Calculated properties

[rev-vdW-DF2//r2SCAN+rVV10] bare GaAs(110) surface, reaction Sb (adatom) + As (top layer) → Sb (top layer) + As (adatom) (incorporation of an adatom), 1.35 nm² supercell (remark: not checked against measurements): E_incorp (negative if energetically favourable) = 0.46 eV